A15 Ta3Au (space group Pm-3n), Pt substituting for Ta, 1 in 24 by r2SCAN => density of electronic states g(E) within roughly 0.4 eV on either side of the Fermi level 0.931 states/eV per atom
Co8 Fe5 Ni2 Ru1 (space group Fmm2, No. 42) by HSE12s => density of electronic states g(E) within roughly 0.4 eV on either side of the Fermi level 0.276 states/eV per atom, spin polarization P close to the Fermi level -41.27 %, highest spin moment of any atom 3.401 μ_B
Fe1 Pt3 (space group P4/mmm, No. 123), antimony-for-iron substitution (Sb_Fe), 1 out of 8 by r2SCAN => density of electronic states g(E) within roughly 0.4 eV on either side of the Fermi level 0.694 states/eV per atom, spin polarization P close to the Fermi level -3.08 %, net spin magnetic moment per cell 5.508 μ_B, highest spin moment of any atom 3.645 μ_B
C1 Ge1 Si8 (space group Cm, No. 8) by WC => density of electronic states g(E) within roughly 0.4 eV on either side of the Fermi level 0.085 states/eV per atom
Sb1 Sc3 Se2 (space group C2/c, No. 15), sulfur-for-selenium substitution (S_Se) (site 1 of 2), 1 out of 12 by r2SCAN => density of electronic states g(E) within roughly 0.4 eV on either side of the Fermi level 0.509 states/eV per atom
Ir2 Mn1 V1 (space group P4/mmm, No. 123), ruthenium-for-iridium substitution (Ru_Ir), 1 out of 16 by r2SCAN (remark: doubtful) => density of electronic states g(E) within roughly 0.4 eV on either side of the Fermi level 0.834 states/eV per atom, spin polarization P close to the Fermi level -37.86 %, net spin magnetic moment per cell 15.69 μ_B, highest spin moment of any atom 3.235 μ_B
Sc5Ge3 (space group P63/mcm) by HSE06 => density of electronic states g(E) within roughly 0.4 eV on either side of the Fermi level 0.390 states/eV per atom
Sc2 Te1 (space group I4/mmm, No. 139), tungsten-for-scandium substitution (W_Sc) (5-fold site), 1 out of 20 by HISS => density of electronic states g(E) within roughly 0.4 eV on either side of the Fermi level 0.628 states/eV per atom
Ti6CO2 (space group Pnnm), neutral C interstitial, 36-atom cell by HSE06 (remark: doubtful: a label or description may not fit the structure that was computed) => density of electronic states g(E) within roughly 0.4 eV on either side of the Fermi level 0.423 states/eV per atom
Mo4 Ta5 (space group P-3m1, No. 164), hafnium-for-tantalum substitution (Hf_Ta) (site 3 of 3), 1 out of 20 by PBEsol => density of electronic states g(E) within roughly 0.4 eV on either side of the Fermi level 0.814 states/eV per atom
Pd1 Pt2 Ta1 (space group Pmmn, No. 59), zirconium-for-tantalum substitution (Zr_Ta), 1 out of 8 by r2SCAN+SOC => density of electronic states g(E) within roughly 0.4 eV on either side of the Fermi level 0.444 states/eV per atom
VPt3 (space group Pm-3m) by r2SCAN => density of electronic states g(E) within roughly 0.4 eV on either side of the Fermi level 0.859 states/eV per atom, spin polarization P close to the Fermi level 63.50 %, highest spin moment of any atom 1.692 μ_B; vs measured: VPt3 (phase not stated): ordered moment 1 μB (for V, 1.7 K, atomically ordered)
Hf1 N6 Nb1 Ti4 (space group P4mm, No. 99), lead-for-hafnium substitution (Pb_Hf), 1 out of 4 by PBEsol => density of electronic states g(E) within roughly 0.4 eV on either side of the Fermi level 0.352 states/eV per atom
C14 Be2W, neutral beryllium vacancy (V_Be) (site 1 of 2), calculated in a cell of 36 atoms by HSE12s+SOC => density of electronic states g(E) within roughly 0.4 eV on either side of the Fermi level 0.203 states/eV per atom
Zr4NiZn3 (space group P4/mmm), Cd substituting for Zn (site 2 of 2), 1 in 12 by r2SCAN+SOC => density of electronic states g(E) within roughly 0.4 eV on either side of the Fermi level 0.761 states/eV per atom
C1 Cr1 Ga1 Ta1 (space group P-3m1, No. 164) by HSE06 => density of electronic states g(E) within roughly 0.4 eV on either side of the Fermi level 0.334 states/eV per atom
Ge2 Ru3 Sc3 Si1 (space group P-62m, No. 189) by r2SCAN => density of electronic states g(E) within roughly 0.4 eV on either side of the Fermi level 0.279 states/eV per atom
Co1 Mn2 Ni5 (space group P4/mmm, No. 123), neutral manganese vacancy (V_Mn) (next to 12 Ni), calculated in a cell of 32 atoms by PBEsol => density of electronic states g(E) within roughly 0.4 eV on either side of the Fermi level 1.437 states/eV per atom, spin polarization P close to the Fermi level 12.87 %, net spin magnetic moment per cell 32.1 μ_B, highest spin moment of any atom 2.980 μ_B
Ca4 Ga3 Mg1 (space group P4/mmm, No. 123), neutral gallium vacancy (V_Ga) (site 2 of 3), calculated in a cell of 32 atoms by TM => density of electronic states g(E) within roughly 0.4 eV on either side of the Fermi level 0.519 states/eV per atom
Al1 Tl8 (space group C2/m, No. 12) by r2SCAN => density of electronic states g(E) within roughly 0.4 eV on either side of the Fermi level 0.462 states/eV per atom
Al2 Fe1 Mn1 Rh4 (space group P4/mmm, No. 123), silver-for-rhodium substitution (Ag_Rh), 1 out of 16 by SCAN+rVV10 => density of electronic states g(E) within roughly 0.4 eV on either side of the Fermi level 0.272 states/eV per atom, spin polarization P close to the Fermi level -6.21 %, net spin magnetic moment per cell 35.68 μ_B, highest spin moment of any atom 3.934 μ_B
K2CuPbN6O12 (space group Fmmm), neutral Cu interstitial, 44-atom cell by PBEsol (remark: doubtful) => density of electronic states g(E) within roughly 0.4 eV on either side of the Fermi level 0.148 states/eV per atom, net spin magnetic moment per cell 0.864 μ_B, highest spin moment of any atom 0.189 μ_B
Hf2 N7 Ti3 Zr2 (space group R3m, No. 160), oxygen-for-nitrogen substitution (O_N) (site 2 of 7), dopant: O, 4.76% by rev-vdW-DF2 => density of electronic states g(E) within roughly 0.4 eV on either side of the Fermi level 0.382 states/eV per atom
N1 Ta1 V1 (space group P3m1, No. 156), neutral nitrogen vacancy (Vac_N), calculated in a cell of 27 atoms by optB88-vdW => density of electronic states g(E) within roughly 0.4 eV on either side of the Fermi level 0.632 states/eV per atom